First-principles data

| Crystal | Space group | Case | Functional | Remark | Result |
|---|---|---|---|---|---|
| reaction CO* → C* + O* on Al/Co-terminated CoAl(110) precovered with 6.6 O per nm² | - | 0.91 nm² cell | r²SCAN+rVV10//rev-vdW-DF2 | not checked against measurements; the energy of spin polarization is rev-vdW-DF2's; the program warned about an electronic state; the slab's lower magnetic state isn't used | energy of reaction with all species adsorbed separately -0.12 eV |
| single H atom on free-standing graphene with a divacancy whose 4 edge carbons are substituted by N | - | - | r²SCAN+rVV10 | not checked against measurements; roughly relaxed, and needn't be a minimum or a saddle | energy with respect to the isolated atom, constrained at the neck of the widest channel -2.48 eV |
| N2O* → NO* + N* on Rh(111) already carrying 9.9 × 10¹⁴ CO/cm² | - | 1.01 nm² cell | RPBE//rev-vdW-DF2 | the barrier may be too high, as the path starts above the reactants' lowest state; the barrier may be too low, as DFT didn't follow the whole path; an earlier saddle may be higher | E_a of the reverse step, with the products adsorbed apart as the reference 1.15 eV; transition-state energy referenced to the vapour-phase reactant 1.26 eV; E_TS(covered) − E_TS(clean), both relative to the gas phase 0.67 eV |
| GaAl7N8 | Cm | Ce on Ga's site, an ordered alloy | DD-RSH-CAM | not checked against measurements | zero-phonon line energy E_ZPL for capture of a hole by the defect with charge 0 3.21 eV; relaxation energy for hole capture in charge state 0 0.84 eV; ⟨ħω⟩ (h⁺ capture, initial q = 0) 85 meV; lower bound to the Huang-Rhys S factor for hole capture at a centre in charge state 0 9.8; classical energy barrier for hole capture by multiphonon emission at charge 0 1.67 eV; PL band maximum ħω_max for radiative capture of a VBM hole in charge state 0 2.37 eV |
| gaseous HfEt(NMe2)3 | - | name: tris(dimethylamido)(ethyl)hafnium | binary-encounter-Bethe (BEB) theory on G0W0 levels//ωB97X-D3(BJ) | not checked against measurements | maximum of the total ionization cross section σ_ion(E) for electron collisions 38.2 Å²; peak position of the electron-impact ionization cross section 71 eV |
| N(ads) on the Al-terminated (100) face of NiAl | - | 1.5 N atoms/nm², most stable site | rev-vdW-DF2 | - | ν_min(N) (lowest of 3 modes, fixed host) 372 cm-1; median of the three nitrogen vibration frequencies in the rigid-lattice approximation 394 cm-1; highest of the three vibrational frequencies of N (host atoms fixed) 407 cm-1 |
| Sn at the (20-21)[1-210] symmetric tilt grain boundary in hcp Ru | - | one solute atom per 0.72 nm² | DFT (PBEsol) | only its sign in r2SCAN was checked against measurements | free-surface minus interface segregation energy per solute atom (Rice-Wang, negative = embrittling), with the most stable site on either fracture surface -1.77 eV |
| OH-terminated α-cristobalite SiO2(101), 4.9 single SiOH/nm² | - | reaction O-La(C5H5)2* + O3 → O-La(C5H5)(C5H5O3)* (oxidant's insertion; following O-H* + LaCp3 → O-La(C5H5)2* + CpH; the grafted La is bonded to two O and two OH of the surface), 1.63 nm² cell | transition-state theory on RPBE//r²SCAN+rVV10 | not checked against measurements; one determinant describes ozone poorly; other bonds change too; this method's largest rise lies between other states | base-10 logarithm of the per-site rate (s⁻¹, per free site) of barrier crossing from the gas at 1 Torr and 100 °C -2.2; base-10 logarithm of the per-site rate (s⁻¹, per free site) of barrier crossing from the gas at 1 Torr and 200 °C -1.5; base-10 logarithm of the per-site rate (s⁻¹, per free site) of barrier crossing from the gas at 1 Torr and 300 °C -1.0; base-10 logarithm of the per-site rate (s⁻¹, per free site) of barrier crossing from the gas at 1 Torr and 400 °C -0.6 |